PBEsol predicts that the Al_Zn defect (site 1 of 3) in tetragonal Sr2Pd3CuZn4 (space group P-4m2, tetragonal) (25% Al-doped) has a D(E) averaged from about 0.4 eV below to about 0.4 eV above E_F of 0.426 states/eV per atom. HSE12 gives the neutral V_Hf defect (14-fold site) in orthorhombic Hf3Co (space group Cmcm, orthorhombic) (supercell of 24 atoms) a D(E) averaged from about 0.4 eV below to about 0.4 eV above E_F of 0.733 states/eV per atom. AM05 predicts that the W_Ti defect (6-fold site) in monoclinic Ti10CuSb5 (space group C2, monoclinic) (1 in every 20 substituted) has a D(E) averaged from about 0.4 eV below to about 0.4 eV above E_F of 0.957 states/eV per atom. HSE06 gives the neutral V_Eu defect in rhombohedral RbEuO2 (space group R-3m, rhombohedral) (supercell of 28 atoms) a D(E) averaged from about 0.4 eV below to about 0.4 eV above E_F of 0.174 states/eV per atom, a near-E_F spin polarization of 99.91 %, a M_tot per cell of 33 Bohr magnetons and a highest spin moment of any atom of 5.938 Bohr magnetons. HISS predicts that the neutral Sc_Mg defect in monoclinic MgScNb2N4 (space group P2/m, monoclinic) (supercell of 32 atoms) has a D(E) averaged from about 0.4 eV below to about 0.4 eV above E_F of 0.238 states/eV per atom. HSE06 predicts that the neutral V_Sc defect in cubic Sc2Rh6B (space group Fm-3m, cubic) (supercell of 36 atoms) has a D(E) averaged from about 0.4 eV below to about 0.4 eV above E_F of 0.571 states/eV per atom. vdW-DF-cx predicts that the Pt_Ag defect in cubic Ca2AgIn (space group Fm-3m, cubic) (1 in every 8 substituted) has a D(E) averaged from about 0.4 eV below to about 0.4 eV above E_F of 0.634 states/eV per atom. PBEsol predicts that a neutral Zr vacancy in Zr2Ti6Si7Ge (space group Cm) (32-atom cell) has a D(E) averaged from about 0.4 eV below to about 0.4 eV above E_F of 0.484 states/eV per atom. PBEsol predicts that the Mn_Ta defect in cubic Ta3Ir (space group Pm-3n, cubic) (1 in every 24 substituted) has a D(E) averaged from about 0.4 eV below to about 0.4 eV above E_F of 0.625 states/eV per atom, a near-E_F spin polarization of 2.82 %, a M_tot per cell of 1.397 Bohr magnetons and a highest spin moment of any atom of 1.771 Bohr magnetons. HSE06 gives tetragonal ordered YNi2Sn0.5Ge1.5 (space group P-4m2, tetragonal) a D(E) averaged from about 0.4 eV below to about 0.4 eV above E_F of 0.391 states/eV per atom. r2SCAN gives the neutral V_Hf defect in rhombohedral Hf6O (space group R-3, rhombohedral) (supercell of 28 atoms) a D(E) averaged from about 0.4 eV below to about 0.4 eV above E_F of 0.621 states/eV per atom. HSE06 predicts that the Nb_Mo defect in tetragonal Ti6MoFe (space group I4/mmm, tetragonal) (1 in every 4 substituted) has a D(E) averaged from about 0.4 eV below to about 0.4 eV above E_F of 0.945 states/eV per atom. HSE12s predicts that Cd substituting for Cu (site 1 of 4) in Pt4PdCu7 (space group P-3m1) (14.3% Cd) has a D(E) averaged from about 0.4 eV below to about 0.4 eV above E_F of 0.317 states/eV per atom. HISS gives the neutral Si_Co defect in orthorhombic Hf3Co4Si4 (space group Immm, orthorhombic) (supercell of 33 atoms) a D(E) averaged from about 0.4 eV below to about 0.4 eV above E_F of 0.287 states/eV per atom. AM05 gives the neutral W_Hf defect in cubic HfWZn4 (space group F-43m, cubic) (supercell of 24 atoms) a D(E) averaged from about 0.4 eV below to about 0.4 eV above E_F of 0.452 states/eV per atom. WC predicts that Nb6Mo5Mn (space group Immm) has a D(E) averaged from about 0.4 eV below to about 0.4 eV above E_F of 0.684 states/eV per atom. N12 gives the neutral V_S defect (site 2 of 5) in triclinic TaW3S5Se3 (space group P1, triclinic) (supercell of 24 atoms) (remark: doubtful: the average over energy may be far from the value at the Fermi level itself, and can even change the other way) a D(E) averaged from about 0.4 eV below to about 0.4 eV above E_F of 0.180 states/eV per atom. PBEsol predicts that the neutral V_Au defect in orthorhombic La2PtAuZn4 (space group Amm2, orthorhombic) (supercell of 32 atoms) has a D(E) averaged from about 0.4 eV below to about 0.4 eV above E_F of 0.584 states/eV per atom. v2-sregTM predicts that Hg substituting for Tl in Tl2TcF6 (space group P-3m1) (1 in 6) (remark: doubtful: the average over energy may be far from the value at the Fermi level itself, and can even change the other way) has a D(E) averaged from about 0.4 eV below to about 0.4 eV above E_F of 0.924 states/eV per atom. r2SCAN gives the Mn_Fe defect in tetragonal FePt3 (space group P4/mmm, tetragonal) (1 in every 8 substituted) a D(E) averaged from about 0.4 eV below to about 0.4 eV above E_F of 0.701 states/eV per atom, a near-E_F spin polarization of -4.58 %, a M_tot per cell of 0.194 Bohr magnetons and a highest spin moment of any atom of 4.226 Bohr magnetons. HSE06 gives the neutral Sc_Ga defect in cubic Sc2AgGa (space group Fm-3m, cubic) (supercell of 32 atoms) a D(E) averaged from about 0.4 eV below to about 0.4 eV above E_F of 0.581 states/eV per atom. PBEsol predicts that the Pb_In defect in tetragonal Y3Ru2In (space group P4/mmm, tetragonal) (1 in every 4 substituted) has a D(E) averaged from about 0.4 eV below to about 0.4 eV above E_F of 0.530 states/eV per atom. MVS gives the neutral Pt_Mg defect in tetragonal Mg2Pt6B (space group P4/mmm, tetragonal) (supercell of 36 atoms) a D(E) averaged from about 0.4 eV below to about 0.4 eV above E_F of 0.527 states/eV per atom. r2SCAN+D3(BJ) predicts that monoclinic Hf2ZrSnSe8 (space group P2/m, monoclinic) has a D(E) averaged from about 0.4 eV below to about 0.4 eV above E_F of 0.145 states/eV per atom. PBEsol predicts that the F_O defect (site 3 of 8) in monoclinic NbTi3O8 (space group Cm, monoclinic) (1 in every 24 substituted) has a D(E) averaged from about 0.4 eV below to about 0.4 eV above E_F of 0.594 states/eV per atom. PBEsol predicts that the S_O defect in cubic Sc3GaO (space group Pm-3m, cubic) (1 in every 7 substituted) has a D(E) averaged from about 0.4 eV below to about 0.4 eV above E_F of 0.634 states/eV per atom. SOGGA predicts that the neutral Si_Mg defect in cubic MgRuCoSi (space group F-43m, cubic) (supercell of 32 atoms) has a D(E) averaged from about 0.4 eV below to about 0.4 eV above E_F of 0.502 states/eV per atom. vdW-DF2 gives tetragonal Mg7Sc (space group I4/mmm, tetragonal) a D(E) averaged from about 0.4 eV below to about 0.4 eV above E_F of 0.573 states/eV per atom. PBEsol predicts that the neutral V_Ni defect (6-fold site) in hexagonal CeNi4B (space group P6/mmm, hexagonal) (supercell of 36 atoms) has a D(E) averaged from about 0.4 eV below to about 0.4 eV above E_F of 1.405 states/eV per atom. PBEsol predicts that the neutral V_O defect in calcite-type TiBO3 (space group R-3c, rhombohedral) (supercell of 40 atoms) has a D(E) averaged from about 0.4 eV below to about 0.4 eV above E_F of 0.513 states/eV per atom, a near-E_F spin polarization of 96.36 %, a M_tot per cell of 8 Bohr magnetons and a highest spin moment of any atom of 0.824 Bohr magnetons. TM gives a neutral Ca-on-Mg antisite (next to 2 Ca, 3 In and 5 Mg) in Ca3Mg7In4 (space group P-1) (28-atom cell) a D(E) averaged from about 0.4 eV below to about 0.4 eV above E_F of 0.503 states/eV per atom. HISS gives the Zn_In defect in hexagonal MgZr4InC2 (space group P-6m2, hexagonal) (1 in every 4 substituted) a D(E) averaged from about 0.4 eV below to about 0.4 eV above E_F of 0.404 states/eV per atom.